Simulation summary

BEEF-vdW predicts that CaSnSe2 (space group R-3m, no. 166) has a lowest optical-branch frequency at the BZ center (negative for an imaginary mode) of 50.32 1/cm.
revTPSS gives Ni6In2C (space group Fm-3m, no. 225) an electronic density of states near the Fermi level (within about 0.2 eV) of 0.654 states/eV per atom.
hybrid DFT (HSE06) predicts that Ge7Si3 (space group Imm2) has a m_e* of 0.25 m0.
DFT (r2SCAN) gives AgNi2VS4 (space group P-42m, no. 111) (+2.4% uniaxial strain along [110]) a calculated energy band gap of 0.00 eV.
HSEsol predicts that hexagonal perovskite Ba5Ta4O15 (+3% biaxial strain in the (0001) plane, other dimensions held) has a calculated energy band gap of 4.33 eV. Experiment gives unstrained Ba5Ta4O15 (layered perovskite type, P-3m1) a band gap of 3.9 eV (powder).
DFT-PBEsol predicts that SrNi2F6 (space group P-31m) has a V/N of 13.7 Å3/atom.
vdW-DF2 gives NaAgC2 (space group P4/mmm, no. 123) a m_e* of 0.40 m0.
BEEF-vdW predicts that BaCF (space group C2/m, no. 12) has a formation enthalpy of -2.13 eV/atom.
hybrid DFT (HSE06) predicts that PbHgTeSe (space group Cm, no. 8) has a V/N of 36.7 Å3/atom.
QSGW predicts that B2NP (space group R3m, no. 160) (+4.5% biaxial strain in the (10-10) plane, other dimensions held) has a calculated energy band gap of 1.14 eV.
vdW-DF-C09 gives Cs2ZnSnTe4 (space group I-42m) a formation enthalpy of -0.72 eV/atom.
DFT (r2SCAN) gives Ti2GaN (space group R3m, no. 160) (on the lattice of Ti2AlN) an electronic density of states near the Fermi level (within about 0.2 eV) of 0.445 states/eV per atom, a mean Fermi velocity ⟨v_F⟩ of 3.555 10⁵ m/s, a direction-averaged Drude plasma frequency of 3.604 eV, an ω_p (basal plane) of 3.975 eV, a bare c-axis plasma frequency ω_p,c of 2.712 eV and a direction-averaged ρλ of 16.08 10⁻¹⁶ Ω m².
DFT-PBEsol predicts that Hf2ZrCN2 (space group I4mm, no. 107) has a basal-plane ρλ of 8.727 10⁻¹⁶ Ω m², a c-axis resistivity–mean free path product of 15.08 10⁻¹⁶ Ω m², an isotropic Poisson ratio (VRH) of 0.218, a longitudinal sound velocity v_l (polycrystalline) of 6.705 km/s, a polycrystalline transverse sound velocity of 4.024 km/s and a Debye characteristic temperature from elastic data of 581.7 K.
DFT-PBEsol predicts that NbMoSi2C4 (space group P3m1, no. 156) (at 4 GPa) has a V/N of 11.6 Å3/atom.
DFT-PBEsol gives BaIrCuZn (space group R3m, no. 160) a Debye characteristic temperature from elastic data of 206.9 K.
GFN1-xTB (tight binding) gives In4P2AsSb (space group I-4, no. 82) a K_0 of 59 GPa.
DFT (r2SCAN) predicts that Na2InSbI6 (space group R3, no. 146) has a V/N of 41.3 Å3/atom.
hybrid DFT (HSE06) predicts that Ba2CdIn2O6 (space group C2/m) (remark: without LO-TO splitting) has a highest Γ-point phonon frequency of 677 1/cm.
DSH predicts that Na2SrGeI6 (space group R3) has a calculated energy band gap of 4.63 eV.
OFR2 predicts that MgAgInAl (space group Cm) has an electronic density of states near the Fermi level (within about 0.2 eV) of 0.266 states/eV per atom and a mean Fermi velocity ⟨v_F⟩ of 10.10 10⁵ m/s.
DFT-PBEsol gives TiNb2CoIr2Al6 (space group Cmmm) a formation enthalpy of -0.59 eV/atom.
DFT (r2SCAN) predicts that KLaCs2I6 (space group R3) has a ρ of 3.768 g/cm^3, a nearest-neighbor distance averaged over all atoms of 3.341 Å, a unit-cell parameter a of 9.239 Å and a Cs-site bond length averaged over the 6 nearest neighbours of 4.030 Å.
hybrid DFT (HSE06) predicts that Mg7S2Se3Te2 (space group R3m, no. 160) has a calculated energy band gap of 2.23 eV.
DFT-PBEsol predicts that GaTaO4 (space group Pnc2, no. 30) has a Γ-point frequency of the computational cell's topmost phonon branch of 850.7 1/cm.
DFT (r2SCAN) gives W5Ag (space group Cmmm, no. 65) (+2% biaxial strain in the (001) plane) a V/N of 16.5 Å3/atom.
DFT (r2SCAN) predicts that Ta2WVP4 (space group P-6m2) has a formation enthalpy of -0.83 eV/atom.
DFT (r2SCAN) gives Ru3Al (space group Fm-3m) (remark: without LO-TO splitting) a highest Γ-point phonon frequency of 307 1/cm.
hybrid DFT (HSE06) predicts that SnGe7C2 (space group I-4m2, no. 119) (+2% biaxial strain in the (100) plane) (remark: doubtful) has an electronic density of states near the Fermi level (within about 0.2 eV) of 0.151 states/eV per atom.
DFT-PBEsol gives cubic Cs2AgTlCl6 a formation enthalpy of -1.29 eV/atom.
WC gives delafossite CuAlO2 (space group R-3m, no. 166) a calculated direct band gap of 2.534 eV.
hybrid DFT (HSE06) predicts that La2PdIrIn4 (space group Amm2, no. 38) has an electronic density of states near the Fermi level (within about 0.2 eV) of 0.493 states/eV per atom.
HSEsol predicts that Ti3Pt2Ga (space group P4/mmm, no. 123) has a K_0 of 193 GPa.